Calculations on Mg3Pd4Ga (Im-3m, No. 229) (wavelength: 633, thickness: 10) with DFT-PBEsol yield a yellowness (b*) of 11, a C* value in CIELAB colour space of 13, a planar-surface αs of 27 %, a light transmittance τv of a layer of thickness 10 nm under daylight illumination of 48 %, a hyperbolic bandwidth of 0.00 eV and a reflectance difference between polarizations at 633 nm of 0 points.